According to TPSS, intermetallic FePtNi6 in #25 (-0.5% (001) biaxial strain) has a calculated band-gap energy of 0.00 eV.
At the PBE+rVV10L level, LiInSn in P63/mmc shows a calculated band-gap energy of 0.00 eV.
At the HSE06@PBE level, Rb2S3 in Cmc21 shows a calculated band-gap energy of 2.32 eV.
According to PBE0, C5Si in #156 has a calculated band-gap energy of 2.84 eV.
At the HSE06@PBE level, GeSi5N8 in #6 (+1% [010] uniaxial strain) shows a calculated band-gap energy of 5.44 eV.
At the AM05 level, Ru2MoGe2Si4 in #8 shows a calculated band-gap energy of 0.00 eV.
At the DFT (PBE) level, SiGe in #166 (+1% (0001) biaxial strain) shows a calculated band-gap energy of 0.29 eV. Experiment gives Si0.5Ge0.5 (alloy, amorphous) an optical gap of 1.45 eV (film, hydrogenated a-Si,Ge:H, about 50 at.% Ge, glow discharge, Tauc plot).
At the HSE06 hybrid DFT level, Ge3Si2 in #160 ((100) biaxial strain, ε_∥ = +3%, ε_⊥ = 0) (remark: doubtful: the step to a band edge, which was taken from another method's bands, may not hold here) shows a calculated band-gap energy of 0.61 eV. Experiment gives Si0.4Ge0.6 (alloy, amorphous) an optical gap of 1.53 eV (film, hydrogenated (about 10 at.% H), E04 gap (absorption 10^4 cm-1), photothermal deflection spectroscopy).
According to rSCAN, HgSiNP in P3m1 (+0.75% uniaxial strain along [11-20]) has a calculated band-gap energy of 0.34 eV.
At the r2SCAN meta-GGA level, intermetallic ThAu2Al2 in #129 (-1.5% (110) biaxial strain) shows a calculated band-gap energy of 0.00 eV.
At the DFT (PBE) level, titanium iridium oxide (TiIrO4) in #65 (+1.8% shear deformation between [010] and [100]) shows a calculated band-gap energy of 0.00 eV.
According to PBE+D3(BJ), Cd2Ti2P3Cl3 in C2/m has a calculated band-gap energy of 0.31 eV.
At the PBE0 level, hafnium zirconium oxide (HfZrO4) in #115 (+4.5% shear deformation between [001] and [110]) shows a calculated band-gap energy of 6.75 eV.
According to HSE06 hybrid DFT, rock-salt InN (constrained to the ScN lattice) has a calculated band-gap energy of 1.83 eV. Experimentally, unstrained InN (P63mc) has a band gap of 0.69 eV.
According to DFT (PBEsol), GeO2 in I41/amd (on the lattice of TiO2) has a calculated band-gap energy of 1.48 eV. As measured, unstrained GeO2 (rutile, P42/mnm) has a band gap of 4.68 eV.
According to r2SCAN meta-GGA, Ti4CN3 in C2/m (-1.2% biaxial strain in the (001) plane) has a calculated band-gap energy of 0.00 eV.
According to B3LYP, indium aluminum arsenide (InAl3As4) in #6 has a calculated band-gap energy of 2.23 eV.
According to DFT (PBEsol), intermetallic Ru7Rh2Pt5 in #156 (+0.8% (10-10) biaxial strain) has a calculated band-gap energy of 0.00 eV.
At the DFT-LDA level, GaAlB3N5 in R3m shows a calculated band-gap energy of 2.38 eV.
According to HSE06@PBE, PbSi5N8 in #166 (+1.5% (0001) biaxial strain) has a calculated band-gap energy of 2.07 eV.
According to GW (G0W0@PBE), fluorite CdF2 in Fm-3m (on the lattice of CaF2) has a calculated band-gap energy of 5.09 eV. Experiment gives unstrained CdF2 (Fm-3m) a band gap of 8.0 eV (approximate value).
At the DFT (PBEsol) level, CO2 in C2/c shows a calculated band-gap energy of 6.86 eV.
According to WC, magnesium zinc sulfide (MgZn4S5) in #160 has a calculated band-gap energy of 2.23 eV.
At the r2SCAN meta-GGA level, cubic perovskite BaGeO3 in #221 (at p = 8 GPa) (remark: doubtful) shows a calculated band-gap energy of 0.36 eV.
According to HSEsol, InB2N3 in P3m1 (-3.6% uniaxial strain along [0001]) has a calculated band-gap energy of 1.55 eV.
At the DFT-LDA level, tin bismuth sulfide (SnBi2S6) in #146 (-1% (0001) biaxial strain) shows a calculated band-gap energy of 0.00 eV.
At the HSE06@PBE level, W3MoSe6Te2 in #25 (under uniaxial strain of +2% in the [001] direction, other dimensions fixed) shows a calculated band-gap energy of 1.16 eV.
At the DFT (PBE) level, barium titanium tantalum oxide (Ba2TiTaO6) in #123 (+2% (100) biaxial strain) shows a calculated band-gap energy of 0.00 eV.
According to WC, a nanosheet of ScBiSe2Te has a calculated band-gap energy of 1.45 eV.
At the HSE06 hybrid DFT level, B2 RbBr shows a calculated band-gap energy of 5.11 eV. In the lab, RbBr (rocksalt, Fm-3m) shows a band gap of 7.4 eV.
At the DFT-LDA level, In2SbI in #186 (-1% (0001) biaxial strain) shows a calculated band-gap energy of 0.28 eV.
At the HSE06@PBE level, BaPb2C2O6F2 in #166 shows a calculated band-gap energy of 5.29 eV.